Simulation summary

| Formula | System | Theory | Remark | Result |
|---|---|---|---|---|
| bare Cu(111) | reaction CoCp2 → Co(C5H5)* + C5H5* (CoCp2 = bis(cyclopentadienyl)cobalt), 0.88 nm² cell | RPBE//r²SCAN+rVV10 | not checked against measurements | reaction energy from the separated reactants to the adsorbed products 0.75 eV |
| wurtzite GaN with Mg on 4.17% of the cation sites and Zr on 4.17% of the cation sites | stress-free, one quasi-random Ga44Mg2Zr2N48 cell | r²SCAN+rVV10 | - | (Z*11 + Z*22)/2 of Ga, mean, with axis 3 along c 2.65 e; average Born effective charge of Ga along the c axis 2.78 e; (Z*11 + Z*22)/2 of Mg, mean, with axis 3 along c 1.88 e; average Born effective charge of Mg along the c axis 1.98 e; (Z*11 + Z*22)/2 of Zr, mean, with axis 3 along c 3.70 e; average Born effective charge of Zr along the c axis 4.20 e |
| the (012) twin boundary in monoclinic HfO2 | - | r²SCAN | not checked against measurements | work of cohesion of the perfect crystal across the grain-boundary planes 3.74 J/m^2 |
| amorphous In-Ga-Zn-O (In:Ga:Zn = 5:1:3) | O atom (bonded to 3 In and 1 Zn; 3.26 Å from the defect) at an O vacancy (charge +2; the missing O was bonded to 2 In and 2 Zn; nearest metals In at 2.4 Å, Zn at 2.5 Å, Zn at 2.5 Å, In at 2.7 Å and Zn at 3.0 Å) | LAK on r²SCAN geometries | such values missed their lab check; a learned potential made the glass | ¹⁷O NMR quadrupolar coupling parameter C_Q 2.07 MHz |